Simulation summary

AuCu3-type TmPt₃(111) surface, 4.7 Å thick layer by DFT (r2SCAN) (remark: doubtful) -> density of electronic states g(E) within roughly 0.2 eV on either side of the Fermi level 2.311 states/eV per atom
Ca₂LaN₂ (calcium lanthanum nitride) in R3̄m, (112̄0) facet, 5.5 Å thick layer by DFT (r2SCAN) -> E_surf 1.11 J m-2